Simulation summary

With HSE, we obtain for Ba2LaCu5S6 in C2/m an electronic permittivity of 6.38, a refractive index of 2.53, a birefringence of 0.135, a reflectance below the gap of 0.187 and an electronic polarisability of 44.8 Å³ per formula unit.
Calculations on Li2O2 (dilithium peroxide) in Immm with r²SCAN (remark: has imaginary modes) yield an electronic permittivity of 2.61, a refractive index of 1.62, a birefringence of 0.232, a reflectance below the gap of 0.055, an electronic polarisability of 2.81 Å³ per formula unit and a highest polar longitudinal frequency of 692 cm-1.
With HSE, we obtain for (ClO2)GeF5 in C222_1 an electronic permittivity of 2.27, a refractive index of 1.51, a birefringence of 0.106, a reflectance below the gap of 0.041 and an electronic polarisability of 8.42 Å³ per formula unit.
With r²SCAN, we obtain for ZnPd3O6 in Cmmm an electronic permittivity of 13.4, an ionic permittivity of 5.42, a refractive index of 3.66, a birefringence of 0.470, a reflectance below the gap of 0.325 and an electronic polarisability of 21.1 Å³ per formula unit.
Calculations on Pb2(BO3)Br in P321 with r²SCAN yield an electronic permittivity of 4.00, an ionic permittivity of 8.10, a refractive index of 2.00, a birefringence of 0.006, a reflectance below the gap of 0.111 and an electronic polarisability of 17.5 Å³ per formula unit.
With r²SCAN, we obtain for SrSiO3 in P-1 an electronic permittivity of 2.73, an ionic permittivity of 5.24, a refractive index of 1.65, a birefringence of 0.027, a reflectance below the gap of 0.060 and an electronic polarisability of 6.19 Å³ per formula unit. Experimentally, SrSiO3 (monoclinic) has a refractive index of 1.637 (at 589 nm, larger of two listed indices).
With HSE, we obtain for CaAu2SiTe4 in I222 an electronic permittivity of 8.14, a refractive index of 2.85, a birefringence of 0.515, a reflectance below the gap of 0.231 and an electronic polarisability of 41.1 Å³ per formula unit.
With r²SCAN and r²SCAN+rVV10, we obtain for Ba4OBr6 in P6_3mc an electronic permittivity of 3.31, an ionic permittivity of 4.52, a refractive index of 1.82, a birefringence of 0.006, a reflectance below the gap of 0.085 and an electronic polarisability of 37.7 Å³ per formula unit.
Calculations on K2FeP2O7 in P-42_1m with r²SCAN+U and HSE06 yield an electronic permittivity of 2.36, an ionic permittivity of 3.23, a refractive index of 1.54, a birefringence of 0.050, a reflectance below the gap of 0.045 and an electronic polarisability of 13.5 Å³ per formula unit.
With HSE, we obtain for GdNiBi in F-43m an electronic permittivity of 17.9, a refractive index of 4.24, a birefringence of 0.000, a reflectance below the gap of 0.382 and an electronic polarisability of 13.9 Å³ per formula unit.
With HSE, we obtain for Ba3YFe2O9 in P3m1 an electronic permittivity of 5.63, a refractive index of 2.37, a birefringence of 0.173, a reflectance below the gap of 0.166 and an electronic polarisability of 30.5 Å³ per formula unit.
Calculations on TbN in Fm-3m with HSE yield an electronic permittivity of 9.10, a refractive index of 3.02, a birefringence of 0.000, a reflectance below the gap of 0.252 and an electronic polarisability of 5.21 Å³ per formula unit.
With HSE, we obtain for Rb2MnS2 in Ibam an electronic permittivity of 3.55, a refractive index of 1.89, a birefringence of 0.150, a reflectance below the gap of 0.094 and an electronic polarisability of 15.8 Å³ per formula unit.
With HSE, we obtain for MgInAlF6 in P312 an electronic permittivity of 2.26, a refractive index of 1.50, a birefringence of 0.001, a reflectance below the gap of 0.040 and an electronic polarisability of 9.58 Å³ per formula unit.
With HSE, we obtain for In2SnO5 in Cmcm an electronic permittivity of 3.67, a refractive index of 1.91, a birefringence of 0.051, a reflectance below the gap of 0.098 and an electronic polarisability of 12.7 Å³ per formula unit.
Calculations on In2S5 in Cc with HSE yield an electronic permittivity of 6.15, a refractive index of 2.48, a birefringence of 0.180, a reflectance below the gap of 0.181 and an electronic polarisability of 24.9 Å³ per formula unit.